{"formula": "the aqueous cleavage of the Si-N bond of SiF3-N(SiH3)2 (a cluster model of silicon nitride) by H2SO4", "case": "3 further explicit waters, etchant at 1 mol/L, its parts already together, associative path", "xc": "r2SCAN-D4/SMD//B3LYP-D4", "remark": "this method missed its lab check; in ωB97M-V/SMD it lies below a neighboring minimum, so is no barrier from that side", "Gibbs free energy change at 25 °C from the isolated reactants to the third transition state (transfer of hydrogen) [kJ/mol]": 33.7}
{"formula": "clean Cu(111)", "case": "reaction Hf(OtBu)4 → Hf(OtBu)3* + OtBu* (Hf(OtBu)4 = tetrakis(tert-butoxo)hafnium) at a full inhibitor layer of acetylacetone (enol) (bound by Hacac → C5H7O2* + ½ H2; 2.7 per nm²), surface cell area 1.48 nm²", "xc": "optB88-vdW//r2SCAN+rVV10", "remark": "not checked against measurements; an unconfirmed saddle; the inhibitors move aside, over an unknown barrier", "transition-state level, with the zero of energy at the separated reactants [eV]": 0.76, "activation energy E_a referenced to the adsorbed state [eV]": 1.84, "transition-state energy difference between the inhibited and uninhibited surfaces (inhibited − uninhibited, each at its best site) [eV]": 1.52}
{"formula": "gas-phase reaction ZnH(nPr) → ZnH2 + propene", "xc": "r2SCAN-D4//PBE0-D3(BJ)", "remark": "not checked against measurements", "single-step barrier height in enthalpy at 298 K [kJ/mol]": 156.2}
{"formula": "CH3CHCHN(CH3)CH3 adspecies on the Al termination of CuAl2(001) (theta phase)", "xc": "detailed balance with unit sticking on rev-vdW-DF2", "remark": "this method missed its lab check on binding energies", "log10(k_d/s⁻¹) for desorption at 200 °C": 3.2, "log10(k_d/s⁻¹) for desorption at 300 °C": 6.0, "log10(k_d/s⁻¹) for desorption at 400 °C": 8.0}
{"formula": "clean W(110)", "case": "reaction Mo(NtBu)2(NMe2)2 → Mo(NtBu)2(NMe2)* + NMe2* (Mo(NtBu)2(NMe2)2 = bis(tert-butylimido)bis(dimethylamido)molybdenum) at a full inhibitor layer of bis(dimethylamino)dimethylsilane (bound by SiMe2(NMe2)2 → SiC4H12N* + C2H6N*; 1.3 per nm²), less one molecule per cell,, 1.48 nm² supercell, gas pressure 10 Pa", "xc": "transition-state theory on rev-vdW-DF2//r2SCAN+rVV10", "remark": "not checked against measurements; an unconfirmed saddle; the inhibitors move aside, over an unknown barrier; with estimated vibrations", "log10 of the net rate per site in s⁻¹ at 150 °C, ignoring competing reactions": 4.2, "log10 of the net rate per site in s⁻¹ at 250 °C, ignoring competing reactions": 4.1, "log10 of the net rate per site in s⁻¹ at 350 °C, ignoring competing reactions": 4.1}
{"formula": "the gas-phase dissociative ionization e⁻ + CF3O → COF2⁺ + F + 2 e⁻", "case": "parent molecule: trifluoromethoxy radical", "xc": "B2GP-PLYP-D3(BJ)//ωB97X-D3(BJ)", "remark": "not checked against measurements", "0 K thermochemical limit for the reaction [eV]": 13.86}
{"formula": "Li4Sr3Sb4", "sg": "Immm", "case": "r²SCAN geometry, a < b < c setting", "xc": "r2SCAN + Boltzmann transport with a constant relaxation time", "remark": "this method missed its lab check on Hall coefficients for a constant mean free path; without dispersion, so weakly bound layers or chains may lie too far apart; its Fermi surface is small, so slight doping could change this greatly; a component's sign depends on the scattering that is assumed; so anisotropic that a polycrystal's value can lie far from the mean", "ordinary Hall effect (OHE) coefficient in a weak a-axis magnetic field at 295 K (negative for electrons) [×10⁻¹⁰ m³/C]": 66.1, "ordinary Hall effect (OHE) coefficient in a weak b-axis magnetic field at 295 K (negative for electrons) [×10⁻¹⁰ m³/C]": 188, "low-field ordinary Hall coefficient R_H at 295 K for B ∥ c [×10⁻¹⁰ m³/C]": 42.7, "ordinary R_H at 295 K (low-field limit, directional average, negative if electron-like) [×10⁻¹⁰ m³/C]": 99.0}
{"formula": "amorphous multicomponent oxide with In, Ga and Zn cations in a mole ratio of 2:3:1", "case": "Ga atom (bonded to 4 O at 1.80 to 1.90 Å) (the lower in coupling of 2 such), quenched structure 1, no defects", "xc": "LAK on r2SCAN geometries", "remark": "such values missed their lab check; a learned potential made the glass", "⁷¹Ga quadrupole coupling C_Q (eQV_zz/h) [MHz]": -19.5}
{"formula": "OH-covered SiO2 (101) surface (α-cristobalite model) with 4.9 (Si-O)3Si-OH groups per nm²", "case": "etch step (*NH)2(*O)SiF + HCl(g) → (*NH)(*O)SiClF···*NH2 (HCl adding across the Si-N back bond; NH in place of two of the site's O neighbours), 1.63 nm² supercell", "xc": "r2SCAN+rVV10", "remark": "this method missed its lab check on barriers; the saddle covers only part of the step", "activation energy E_a, referenced to the adsorbed state [eV]": 0.55, "relative energy of the transition state, with the separated reactants as zero [eV]": 0.14, "reverse activation barrier, E_a,rev [eV]": 0.21}
{"formula": "gaseous Al(N(CH3)2)2(Me-amd)", "case": "Me-amd: N,N'-dimethylacetamidinate", "xc": "PBE0-D3(BJ)", "dipole moment μ [D]": 4.31, "HOMO energy (E_HOMO) [eV]": -5.25, "calculated E_LUMO − E_HOMO [eV]": 4.81, "vibrational energy at 0 K [kJ/mol]": 777.3, "molar entropy in the standard state at 298 K [J/(mol K)]": 581}
{"formula": "Ge", "sg": "Fd-3m", "case": "under uniaxial strain perpendicular to (111), in-plane lattice parameters fixed", "xc": "r2SCAN", "Cauchy stress at 1.2% tensile strain [GPa]": 1.89, "Cauchy stress at 3% tensile strain [GPa]": 4.37, "Cauchy stress at 6% tensile strain [GPa]": 8.04, "Cauchy stress at 9% tensile strain [GPa]": 10.9, "Cauchy stress at 12% tensile strain [GPa]": 12.9, "Cauchy stress at 15% tensile strain [GPa]": 14.0}
{"formula": "dipolar dissociation (DD) channel e⁻ + SnF2(OH)2 → F⁻ + [SnF(OH)2]⁺ + e⁻ (gas phase)", "xc": "B2GP-PLYP-D3(BJ)//ωB97X-D3(BJ)", "remark": "not checked against measurements", "0 K thermochemical limit for the reaction [eV]": 10.01}